Calculated properties

At the r2SCAN meta-GGA level, Sn on Mo's site in amorphous Mo2C (mean over sites) (remark: not checked against measurements; a learned potential made the glass; some hops differ from the host atom's; only 2 sites gave a value; sites were chosen for an easy hop of the host's atom) shows a difference in vacancy-mediated diffusion activation energy from Mo self-diffusion, taken as barrier difference less vacancy binding energy of -0.99 eV.